Simulation summary

Task: estimate the r2SCAN result for Ni7Er3B2 (P6_3/mmc, no. 194) (remark: 4f moments left out).
Answer: total magnetic moment per atom 0.00 μB/atom
Experiment gives it a saturation moment per atom of 1.56 μB (4.2 K, at 7 T).